gas-phase dissociative ionization e⁻ + B(NMe3) → B + NMe3⁺ + 2 e⁻ by B2GP-PLYP-D3(BJ)//ωB97X-D3(BJ) (remark: not checked against measurements) => thermochemical threshold at 0 K 8.61 eV
gas-phase dissociative electron attachment e⁻ + AlMe2(PH3) → AlMe2⁻ + PH3 by PBE0-D3(BJ)//ωB97X-D3(BJ) (remark: not checked against measurements) => thermochemical threshold at 0 K -0.27 eV
CHCl + F⁺ + 2e⁻ channel in the electron ionization of gas-phase CHFCl by CCSD(T)//ωB97X-D3(BJ) (remark: not checked against measurements; a ground state's spin is unsure; spin-contaminated) => thermochemical threshold at 0 K 22.11 eV
gas-phase ion-pair formation e⁻ + IrMe(CO) → Ir(CO)⁺ + CH3⁻ + e⁻ by PBE0-D3(BJ)//ωB97X-D3(BJ) (remark: not checked against measurements; includes a large, rough spin-orbit shift) => thermochemical threshold at 0 K 11.02 eV